Calculated properties

We ran PBE on a sheet of WSTe (P63mc) (2 layers) (remark: doubtful) and found that its electron affinity (EA) is 2.93 eV. We ran SCAN on Zn2SnGeO6 (C2/m) (remark: doubtful: it includes the strain energy of another functional's geometry) and found that its formation energy referenced to the C2/m phases of ZnSnO$_{3}$ and ZnGeO$_{3}$ is 6.991 meV atom⁻¹. We ran PBE0@PBE on the (100) surface of HgZnF4 (Cmmm) (14.0 Å film) and found that its ionisation energy is 9.95 eV. When the (110) surface of MgO (Fm-3m) (18.0 Å film) is calculated with PBE, the calculated smallest direct gap is 2.137 eV. In the lab, bulk MgO (Fm-3m) shows a band gap of 7.7 eV (direct, optical). We ran PET-OMat-S (machine-learned potential) on the (110) surface of Li2AgSn (Fm-3m) (9.2 Å film) and found that its surface energy σ is 0.54 J m-2. We ran SevenNet-l3i5 (machine-learned potential) on the (0001) surface of SiGe (R-3m) (19.4 Å film, hydrogen-capped) and found that its γ (relative to bulk and molecular H$_{2}$) is 0.255 J m-2. When a neutral vacancy on the oxygen sublattice (VO) in cuprite (Cu$_{2}$O) (24-atom supercell, Cu-rich conditions) is calculated with SevenNet-l3i5 (machine-learned potential), the ΔE$_{f}$ is 0.81 eV. We ran WC on the (110) face of orthorhombic tridymite (SiO$_{2}$) (C222$_{1}$) (13.1 Å slab) (remark: doubtful: it includes the strain energy of another functional's geometry) and found that its surface energy σ is 1.80 J m-2. In the lab, SiO2 (amorphous) shows a mean surface energy of 0.259 J/m² (296 K, heat of solution). When the C49 ZrSi$_{2}$ (001) surface (5.5 Å slab) is calculated with SevenNet-0 (machine-learned potential), the surface energy σ is 1.75 J m-2. When the As1 P1 Ta1 (100) surface (C2/m) (15.9 Å slab) is calculated with PBEsol, the mean distance to the closest neighbouring atom is 2.540 angstrom, the film thickness measured between the outermost atomic centers is 14.27 angstrom and the shortest interatomic distance d$_{min}$ is 2.414 angstrom. When the (11-20) surface of rhombohedral Bi (R-3m) (13.6 Å film) is calculated with PBEsol, the electron work function is 4.03 eV. Measurements on Bi (R-3m) find a work function of 4.4 eV (average of many determinations). When the La1 Na1 Te2 (10$\bar{1}$0) surface (R$\bar{3}$m) (4.0 Å slab) is calculated with PBEsol, the surface energy σ is 0.55 J m-2.